Pb₂HfTiO₆ in Pmm2, biaxially strained by -0.5% in the (100) plane by SevenNet-0+D3(BJ) (machine-learned potential) => total energy per atom referenced to zero strain 0.472 meV per atom, mean in-plane stress (negative in compression) -1.133 GPa
GaAl3N4 in R-3m, +1.5% biaxial strain in the (11-20) plane by MACE-MPA-0 (machine-learned potential) => total energy per atom referenced to zero strain 6.610 meV per atom, mean in-plane stress (negative in compression) 7.928 GPa
TiVP₂ in Imm2, biaxially strained by +1.6% in the (010) plane by SevenNet-0 (machine-learned potential) => total energy per atom referenced to zero strain 3.950 meV per atom, mean in-plane stress (negative in compression) 2.702 GPa
Zr₂SnSiO₈ in I-4m2, biaxially strained by +2% in the (001) plane by GGA-PBE => total energy per atom referenced to zero strain 8.413 meV per atom, mean in-plane stress (negative in compression) 5.444 GPa
HfPtS₄ in P2/m, under biaxial strain of +2% in the (100) plane, other dimensions fixed by PBE+D3(BJ) => total energy per atom referenced to zero strain 7.292 meV per atom, mean in-plane stress (negative in compression) 3.045 GPa
shandite Co₃InSnS₂, +0.75% [11-20]/[0001] shear strain by PET-OMat-S (machine-learned potential) => total energy per atom referenced to zero strain 0.165 meV per atom, shear stress 0.441 GPa
WGeSi in I4mm, biaxially strained by -3% in the (001) plane by PET-OMat-S (machine-learned potential) => total energy per atom referenced to zero strain 37.20 meV per atom, mean in-plane stress (negative in compression) -14.10 GPa
δ′-NbN in P6₃/mmc, under biaxial strain of +2.4% in the (0001) plane, other dimensions fixed by PET-MAD-S 1.6 (machine-learned potential) => total energy per atom referenced to zero strain 24.61 meV per atom, mean in-plane stress (negative in compression) 14.81 GPa
NbAsO₅ in P4/nmm, under uniaxial strain of +2% in the [110] direction, other dimensions fixed by MACE-MPA-0+D3(BJ) (machine-learned potential) => total energy per atom referenced to zero strain 3.177 meV per atom, longitudinal stress in uniaxial tension (+) or compression (−) 3.734 GPa
InGaAs₂ in P3m1, biaxially strained by -1% in the (0001) plane by PET-OMat-S (machine-learned potential) => total energy per atom referenced to zero strain 1.993 meV per atom, mean in-plane stress (negative in compression) -1.225 GPa
B2 MgAg, +1.5% axial strain in the [110] direction by EAM (force field) => total energy per atom referenced to zero strain -0.160 meV per atom, longitudinal stress in uniaxial tension (+) or compression (−) -0.087 GPa
hexagonal WO3 in P6/mmm, +1% uniaxial strain along [1-100] by PET-OMAD-S (machine-learned potential) => total energy per atom referenced to zero strain 1.603 meV per atom, longitudinal stress in uniaxial tension (+) or compression (−) 3.433 GPa
CoNiSi₄ in P4/mmm, under biaxial strain of +2% in the (001) plane, other dimensions fixed by MACE-MPA-0 (machine-learned potential) => total energy per atom referenced to zero strain 12.19 meV per atom, mean in-plane stress (negative in compression) 6.927 GPa
GaAl2N3 in P3m1, +3% shear strain between [11-20] and [1-100] by PET-OMat-S+D3(BJ) (machine-learned potential) => total energy per atom referenced to zero strain 4.186 meV per atom, shear stress 4.102 GPa
PtCuAl₂ in P2/m, biaxially strained by -1.5% in the (001) plane by MACE-MPA-0 (machine-learned potential) => total energy per atom referenced to zero strain 5.660 meV per atom, mean in-plane stress (negative in compression) -4.394 GPa
Sc₂InAlO₆ in R3, biaxially strained by +1% in the (0001) plane by SevenNet-0 (machine-learned potential) => total energy per atom referenced to zero strain 2.460 meV per atom, mean in-plane stress (negative in compression) 3.460 GPa